At the r2SCAN meta-GGA level, SrMg6Ag6 (Immm) shows a DOS at E_F of 0.42 per eV per atom.